{"compound": "Na₃SnSi₃O₉F", "space_group": "C2/m, #12", "system": "evaluated at temperature T = 600 K", "method": "r2SCAN", "lattice thermal conductivity [W/(m K)]": 1.7, "isotopically pure lattice thermal conductivity [W/(m K)]": 1.7, "lattice thermal conductivity in 100 nm grains [W/(m K)]": 1.6, "lattice thermal diffusivity [mm²/s]": 0.62, "isochoric heat capacity [MJ/(m³ K)]": 2.79, "heat capacity weighted anharmonic linewidth percent of frequency": 6.5}
{"compound": "Sr3Lu4O9", "space_group": "R3", "system": "at 600 K", "method": "r2SCAN", "lattice thermal conductivity [W/(m K)]": 2.2, "isotopically pure lattice thermal conductivity [W/(m K)]": 2.2, "lattice thermal conductivity in 100 nm grains [W/(m K)]": 1.8, "lattice thermal diffusivity [mm²/s]": 0.87, "isochoric heat capacity [MJ/(m³ K)]": 2.58, "heat capacity weighted anharmonic linewidth percent of frequency": 7.1}
{"compound": "beryllium phosphorus nitride", "space_group": "R3̄, #148", "system": "evaluated at temperature T = 300 K", "method": "r2SCAN", "lattice thermal conductivity [W/(m K)]": 94, "isotopically pure lattice thermal conductivity [W/(m K)]": 94, "lattice thermal conductivity in 100 nm grains [W/(m K)]": 26, "lattice thermal diffusivity [mm²/s]": 42, "isochoric heat capacity [MJ/(m³ K)]": 2.23, "heat capacity weighted anharmonic linewidth percent of frequency": 0.22}
{"compound": "RbNaPb₂As₂ (rubidium sodium lead arsenide)", "space_group": "P3m1, #156", "system": "evaluated at temperature T = 300 K", "method": "r2SCAN+rVV10", "lattice thermal conductivity (a) [W/(m K)]": 1.7, "lattice thermal conductivity (b) [W/(m K)]": 1.7, "lattice thermal conductivity (c) [W/(m K)]": 0.77}
{"compound": "Sr₂CoScPO₃", "space_group": "P4/nmm, #129", "system": "evaluated at temperature T = 300 K", "method": "r2SCAN", "remark": "metallic, and in good metals electrons carry most of the heat; the lattice part leaves out scattering by electrons, so may be too high", "lattice thermal conductivity (a) [W/(m K)]": 3.1, "lattice thermal conductivity (b) [W/(m K)]": 3.1, "lattice thermal conductivity (c) [W/(m K)]": 1.3}
{"compound": "Sr₆TeSe₅", "space_group": "C2/m, #12", "system": "evaluated at temperature T = 300 K", "method": "r2SCAN+rVV10", "lattice thermal conductivity [W/(m K)]": 7.3, "isotopically pure lattice thermal conductivity [W/(m K)]": 7.5, "lattice thermal conductivity in 100 nm grains [W/(m K)]": 4.8, "lattice thermal diffusivity [mm²/s]": 5.7, "isochoric heat capacity [MJ/(m³ K)]": 1.28, "heat capacity weighted anharmonic linewidth percent of frequency": 0.76}
{"compound": "MnAl2Te4", "space_group": "I-4", "system": "at 300 K", "method": "r2SCAN+rVV10", "lattice thermal conductivity (a) [W/(m K)]": 4.3, "lattice thermal conductivity (b) [W/(m K)]": 4.3, "lattice thermal conductivity (c) [W/(m K)]": 5.4}
{"compound": "orthorhombic Ru₂Ge₃", "system": "evaluated at temperature T = 600 K", "method": "r2SCAN", "lattice thermal conductivity [W/(m K)]": 1.6, "isotopically pure lattice thermal conductivity [W/(m K)]": 1.6, "lattice thermal conductivity in 100 nm grains [W/(m K)]": 1.4, "lattice thermal diffusivity [mm²/s]": 0.58, "isochoric heat capacity [MJ/(m³ K)]": 2.67, "heat capacity weighted anharmonic linewidth percent of frequency": 3.4}
{"compound": "BiGeF7", "space_group": "P21", "system": "at 300 K", "method": "r2SCAN", "lattice thermal conductivity [W/(m K)]": 1.1, "isotopically pure lattice thermal conductivity [W/(m K)]": 1.1, "lattice thermal conductivity in 100 nm grains [W/(m K)]": 1.0, "lattice thermal diffusivity [mm²/s]": 0.47, "isochoric heat capacity [MJ/(m³ K)]": 2.46, "heat capacity weighted anharmonic linewidth percent of frequency": 4.5}
{"compound": "IrSb₂ (iridium antimonide)", "space_group": "P2₁/c, #14", "system": "evaluated at temperature T = 600 K", "method": "r2SCAN", "lattice thermal conductivity (a) [W/(m K)]": 8.5, "lattice thermal conductivity (b) [W/(m K)]": 9.3, "lattice thermal conductivity (c) [W/(m K)]": 9.3}
{"compound": "AgPb₄O₄Cl", "space_group": "P4/n, #85", "system": "evaluated at temperature T = 300 K", "method": "r2SCAN+rVV10", "lattice thermal conductivity [W/(m K)]": 1.3, "isotopically pure lattice thermal conductivity [W/(m K)]": 1.3, "lattice thermal conductivity in 100 nm grains [W/(m K)]": 0.99, "lattice thermal diffusivity [mm²/s]": 0.74, "isochoric heat capacity [MJ/(m³ K)]": 1.79, "heat capacity weighted anharmonic linewidth percent of frequency": 6.3}
{"compound": "YSc₃(BO₃)₄", "space_group": "P1̄, #2", "system": "evaluated at temperature T = 600 K", "method": "r2SCAN", "lattice thermal conductivity [W/(m K)]": 4.0, "isotopically pure lattice thermal conductivity [W/(m K)]": 4.1, "lattice thermal conductivity in 100 nm grains [W/(m K)]": 3.5, "lattice thermal diffusivity [mm²/s]": 1.2, "isochoric heat capacity [MJ/(m³ K)]": 3.36, "heat capacity weighted anharmonic linewidth percent of frequency": 3.4}
{"compound": "Sr₆Fe(CN₂)₂N₃", "space_group": "P2₁2₁2, #18", "system": "evaluated at temperature T = 300 K", "method": "r2SCAN", "lattice thermal conductivity [W/(m K)]": 1.6, "isotopically pure lattice thermal conductivity [W/(m K)]": 1.6, "lattice thermal conductivity in 100 nm grains [W/(m K)]": 1.4, "lattice thermal diffusivity [mm²/s]": 0.87, "isochoric heat capacity [MJ/(m³ K)]": 1.88, "heat capacity weighted anharmonic linewidth percent of frequency": 4.0}
{"compound": "PdVF₆ (palladium vanadium fluoride)", "space_group": "P1̄, #2", "system": "evaluated at temperature T = 300 K", "method": "r2SCAN+U", "lattice thermal conductivity (a) [W/(m K)]": 4.9, "lattice thermal conductivity (b) [W/(m K)]": 5.1, "lattice thermal conductivity (c) [W/(m K)]": 6.2}
{"compound": "LiSrFeF₆ (lithium strontium iron fluoride)", "space_group": "P2₁/c, #14", "system": "evaluated at temperature T = 300 K", "method": "r2SCAN+U", "lattice thermal conductivity [W/(m K)]": 1.5, "isotopically pure lattice thermal conductivity [W/(m K)]": 1.5, "lattice thermal conductivity in 100 nm grains [W/(m K)]": 1.3, "lattice thermal diffusivity [mm²/s]": 0.56, "isochoric heat capacity [MJ/(m³ K)]": 2.69, "heat capacity weighted anharmonic linewidth percent of frequency": 6.8}
{"compound": "RbTaCl₆ (rubidium tantalum chloride)", "space_group": "C2/c, #15", "system": "evaluated at temperature T = 300 K", "method": "r2SCAN+rVV10", "lattice thermal conductivity [W/(m K)]": 0.45, "isotopically pure lattice thermal conductivity [W/(m K)]": 0.45, "lattice thermal conductivity in 100 nm grains [W/(m K)]": 0.42, "lattice thermal diffusivity [mm²/s]": 0.31, "isochoric heat capacity [MJ/(m³ K)]": 1.45, "heat capacity weighted anharmonic linewidth percent of frequency": 5.8}